DFT results

WC run on Rh2AgZn3 (Cmmm), neutral Ag_Zn center (14-fold site), supercell of 24 atoms finished: density of states within about 0.4 eV of the Fermi energy = 0.261 states/eV per atom
PBEsol run on Zr4Bi3 (I-43d), Cd_Bi center, 1 of 12 replaced finished: density of states within about 0.4 eV of the Fermi energy = 0.749 states/eV per atom
LDA run on V4CrMn (P4/mmm), neutral v_V center (next to 1 Cr, 4 Mn and 9 V), supercell of 24 atoms finished: density of states within about 0.4 eV of the Fermi energy = 1.112 states/eV per atom
r2SCAN+SOC run on D022 TaAl3 (I4/mmm), Au substituting for Ta, 1 in 9 finished: density of states within about 0.4 eV of the Fermi energy = 0.208 states/eV per atom
SG4 run on Pd3Cu5 (Cmmm), neutral O interstitial, 32-atom cell finished: density of states within about 0.4 eV of the Fermi energy = 0.580 states/eV per atom
vdW-DF-cx run on Ca3Mg2Ag (P4/mmm), Zn substituting for Mg, 1 in 8 finished: density of states within about 0.4 eV of the Fermi energy = 0.752 states/eV per atom
r²SCAN run on Sc6Ga2N (Fm-3m) finished: density of states within about 0.4 eV of the Fermi energy = 0.860 states/eV per atom
HSE06 run on Ba2SrAg6 (P6/mmm) finished: density of states within about 0.4 eV of the Fermi energy = 0.347 states/eV per atom, Voigt–Reuss–Hill shear modulus = 14.53 GPa, Young's modulus (Voigt–Reuss–Hill average) = 37.85 GPa, elastic constant C11 = 62.60 GPa, elastic constant C12 = 34.87 GPa, elastic constant C13 = 21.10 GPa
r²SCAN run on TiV3O6 (R3m), neutral Ti-on-V antisite (site 3 of 3), 30-atom cell (remark: doubtful) finished: density of states within about 0.4 eV of the Fermi energy = 0.304 states/eV per atom, spin polarization near E_F = 22.03 %, total spin magnetic moment of the cell = 1.671 μB, maximum site-projected spin moment = 0.980 μB
PBEsol run on Zr2NbCN2 (I4/mmm), neutral Zr vacancy, 30-atom cell finished: density of states within about 0.4 eV of the Fermi energy = 0.263 states/eV per atom
PBEsol run on alpha′-Ag3In (Pm-3m), Ru substituting for Ag, 1 in 24 finished: density of states within about 0.4 eV of the Fermi energy = 0.366 states/eV per atom
LDA (VWN) run on Ni5InP (P4/mmm), neutral V_In center, supercell of 28 atoms finished: density of states within about 0.4 eV of the Fermi energy = 0.957 states/eV per atom
r²SCAN run on CaLa2In9 (P4/mmm), neutral La vacancy, 24-atom cell finished: density of states within about 0.4 eV of the Fermi energy = 0.513 states/eV per atom
PBEsol run on TiNb5 (C2/m), Hf substituting for Ti, 1 in 4 finished: density of states within about 0.4 eV of the Fermi energy = 1.427 states/eV per atom
r²SCAN run on Nb2Si3C5 (P3m1), neutral V_C center (site 1 of 5), supercell of 40 atoms finished: density of states within about 0.4 eV of the Fermi energy = 0.305 states/eV per atom
LDA run on V5RuSi2 (P-4m2), neutral V vacancy (site 2 of 2), 32-atom cell finished: density of states within about 0.4 eV of the Fermi energy = 0.731 states/eV per atom